Within DFT-LDA, tetragonal Ti₂CrAg (space group #123) is found to have a N(E) within ~0.2 eV of E_F of 0.963 states/eV per atom and an average Fermi velocity of 2.981 10⁵ m/s.

Within r2SCAN meta-GGA, a (10-10) film of Hf6AgSb2 (about 13 Å thick (on the ordered crystal's own axes), with Zr for the outermost Hf) is found to have a N(E) within ~0.2 eV of E_F of 0.852 states/eV per atom.

tetragonal IrAuSn₄ (space group #123) was studied in r2SCAN meta-GGA, where its N(E) within ~0.2 eV of E_F equals 0.338 states/eV per atom.

The (001) surface of orthorhombic CaAg₂Sn (space group #59) (slab thickness = 10.6 Å) was studied in HISS, where its N(E) within ~0.2 eV of E_F equals 0.173 states/eV per atom.

Within r2SCAN meta-GGA, the (100) surface of tetragonal CaAgCuSi₂ (space group #119) (slab thickness = 4.1 Å) is found to have a N(E) within ~0.2 eV of E_F of 0.583 states/eV per atom.

Within r²SCAN+SOC, the (110) surface of cubic Cs₂HgF₆ (space group #225) (slab thickness = 12.8 Å) (remark: doubtful: the cells may be in different spin or electronic states, so their differences needn't come from the stated change) is found to have a N(E) within ~0.2 eV of E_F of 1.002 states/eV per atom.

Within r2SCAN meta-GGA, the (100) surface of LaTi2Rh2 (space group I4/mmm) (6.4 Å film) is found to have a N(E) within ~0.2 eV of E_F of 1.328 states/eV per atom.

The (100) surface of monoclinic NbV₆Mo₂ (space group #12) (slab thickness = 9.1 Å) was studied in GAM, where its N(E) within ~0.2 eV of E_F equals 1.243 states/eV per atom.

The (001) surface of monoclinic Lu₅Ir₂ (space group #15) (slab thickness = 3.5 Å) was studied in HSE06 hybrid DFT, where its N(E) within ~0.2 eV of E_F equals 0.820 states/eV per atom.

Within r2SCAN meta-GGA, the (001) surface of YbAuIn2 (space group Cmcm) (11.3 Å film) (remark: doubtful) is found to have a N(E) within ~0.2 eV of E_F of 0.550 states/eV per atom.

The (110) surface of tetragonal YbPb (space group #123) (slab thickness = 10.0 Å) was studied in HSE06 hybrid DFT (remark: doubtful), where its N(E) within ~0.2 eV of E_F equals 0.519 states/eV per atom.

tetragonal MgSc₃In₂ (space group #123) was studied in DFT (PBEsol), where its N(E) within ~0.2 eV of E_F equals 0.761 states/eV per atom, its polycrystalline shear modulus in the Voigt-Reuss-Hill approximation equals 31.08 GPa, its Young's modulus (Voigt–Reuss–Hill average) equals 80.66 GPa, its single-crystal elastic constant C11 equals 76.92 GPa, its single-crystal elastic constant C12 equals 58.38 GPa and its single-crystal elastic constant C13 equals 61.77 GPa.

A (101) film of BaSr2In3 (about 8 Å thick ({310} on the underlying cubic axes)) was studied in HSE06 hybrid DFT, where its N(E) within ~0.2 eV of E_F equals 0.497 states/eV per atom.

The (0001) surface of CaIrO3 (space group R-3) (19.4 Å film) was studied in optB88-vdW, where its N(E) within ~0.2 eV of E_F equals 0.557 states/eV per atom, its degree of spin polarisation around E_F equals -46.97 % and its maximum site-projected spin moment equals 0.621 μB.

Within r2SCAN meta-GGA, a (001) film of ScHfNi (thickness ≈ 8 Å, indices referred to the ordered cell) (remark: doubtful: the average over energy may be far from the value at the Fermi level itself, and can even change the other way) is found to have a N(E) within ~0.2 eV of E_F of 0.981 states/eV per atom.

Within DFT (PBEsol), the (101̄0) surface of rhombohedral YSc₂Pd₄In (space group #166) (slab thickness = 5.4 Å) is found to have a N(E) within ~0.2 eV of E_F of 0.717 states/eV per atom.